When LuPtNiSi2 [I4mm] is calculated with revPBE, the softest optical mode frequency at q = 0 (negative if unstable) is 86.20 cm⁻¹.
We ran r2SCAN meta-GGA on PbTiO2S [P4/mmm] (remark: doubtful) and found that its CBM effective mass is 0.62 m₀.
We ran AM05 on delta-WN [P-6m2] and found that its DOS near EF (about ±0.2 eV) is 0.497 states/eV per atom and its avg. Fermi velocity vF is 7.248 10⁵ m/s.
When MgZn7O8 [Pm] (-1% uniaxial strain along [001]) is calculated with DFT (PBEsol), the CBM effective mass is 0.16 m₀.
When delta-Al3Ni2 (+1.6% uniaxial strain along [0001]) is calculated with PW91, the DOS near EF (about ±0.2 eV) is 0.267 states/eV per atom.
We ran LDA (VWN) on V4Au5 [I4/mmm] and found that its DOS near EF (about ±0.2 eV) is 0.791 states/eV per atom.
When Co9PtNi2 [P4/mmm] is calculated with PET-OMat-S (machine-learned potential), the average volume per atom is 11.3 Å3/atom.
We ran r2SCAN+D3(BJ) on MgZnTe2 [R3m] and found that its calculated minimum direct band gap is 1.922 eV.
When PbGa2O4 [Cc] (+0.75% biaxial strain in the (001) plane) is calculated with DFT (PBE), the strain energy is 0.577 meV/atom and the mean in-plane normal stress in the tension-positive convention is 0.928 GPa.
When YSc5N6 [P-3m1] is calculated with PET-OMAD-S (machine-learned potential), the formation energy is -2.04 eV per atom.
We ran PBE+U on Sr2ScNiO5 [Ima2] and found that its average volume per atom is 14.4 Å3/atom.
When cubic perovskite BaRuO3 [Pm-3m] is calculated with DFT (PBE), the density of states at the Fermi energy is 0.426 states/eV per atom, the spin polarisation in the vicinity of the Fermi level is -5.97 %, the Hill-averaged shear modulus GH is 81.88 GPa, the isotropic Young's modulus in the Voigt–Reuss–Hill (VRH) scheme is 207.4 GPa, the elastic modulus C11 is 254.4 GPa and the elastic modulus C12 is 94.95 GPa.
We ran DFT (PBE) on SrCaTi2O6 [I-42m] and found that its calculated minimum direct band gap is 2.093 eV.
When In2AlN3 [Immm] is calculated with r2SCAN meta-GGA, the bulk modulus B0 is 207 GPa.
We ran PBE0@PBE on Li2TaNbO6 [C2] (+2% uniaxial strain along [010], other dimensions held) and found that its calculated minimum direct band gap is 6.522 eV.
When WMoO4 [P-6m2] (-3% biaxial strain in the (0001) plane) is calculated with PBE+D3(BJ), the average volume per atom is 10.9 Å3/atom.